Relaxed structures from a DFT study of the gas-phase protolysis Pt(MeCp)(CH3)2F + HF → Pt(MeCp)(CH3)F2 + CH4

They can include metastable forms and fragments. Learned potentials proposed many of the starting structures.

A free molecule (8 C, 1 F, 13 H and 1 Pt atoms, singlet), relaxed in ωB97X-D3(BJ):
23
pbc="F F F"
Pt -0.341 -0.655 -0.312
C 1.165 -0.447 -1.671
H 1.074 -1.252 -2.411
H 1.025 0.522 -2.174
H 2.152 -0.481 -1.187
C 0.459 -2.514 -0.034
H -0.053 -2.99 0.815
H 0.26 -3.089 -0.947
H 1.539 -2.47 0.165
C 0.741 2.504 -0.051
H 1.751 2.099 -0.204
H 0.818 3.359 0.64
H 0.364 2.875 -1.015
C -0.174 1.465 0.522
C 0.21 0.424 1.46
H 1.186 0.336 1.937
C -0.998 -0.277 1.853
H -1.053 -1.098 2.567
C -2.048 0.205 1.06
H -3.069 -0.175 1.047
C -1.54 1.283 0.232
H -2.121 1.86 -0.487
F -1.345 -1.484 -1.805

A free molecule (7 C, 2 F, 10 H and 1 Pt atoms, singlet), relaxed in ωB97X-D3(BJ):
20
pbc="F F F"
Pt 0.379 -0.511 -0.614
C -0.137 -0.794 -2.565
H -0.44 -1.846 -2.63
H -0.963 -0.128 -2.849
H 0.761 -0.607 -3.168
C -0.802 -0.444 2.539
H -1.644 0.067 3.031
H -1.169 -1.393 2.115
H -0.033 -0.673 3.289
C -0.243 0.4 1.438
C -1.013 0.851 0.275
H -2.093 0.767 0.165
C -0.123 1.576 -0.587
H -0.39 2.079 -1.516
C 1.198 1.41 -0.07
H 2.113 1.8 -0.514
C 1.092 0.747 1.226
H 1.932 0.473 1.864
F 2 -1.498 -1.12
F -0.427 -2.275 -0.31

The reactants' complex (8 C, 2 F, 14 H and 1 Pt atoms, singlet), relaxed in ωB97X-D3(BJ):
25
pbc="F F F"
Pt 0.481 -0.237 -0.288
C 1.777 -0.1 -1.865
H 1.739 -1.041 -2.429
H 1.427 0.722 -2.508
H 2.803 0.097 -1.524
C 1.469 -1.991 0.086
H 1.195 -2.344 1.091
H 1.124 -2.716 -0.663
H 2.56 -1.874 0.025
C -2.533 0.12 1.337
H -2.968 -0.147 0.363
H -3.182 0.881 1.799
H -2.519 -0.768 1.985
C -1.154 0.671 1.15
C -0.788 1.668 0.145
H -1.478 2.09 -0.585
C 0.581 1.941 0.267
H 1.16 2.628 -0.35
C 1.132 1.038 1.264
H 2.153 1.055 1.645
C 0.003 0.344 1.871
H 0.065 -0.381 2.682
F -0.678 -1.33 -1.553
F -2.545 0.159 -2.033
H -1.823 -0.485 -1.913
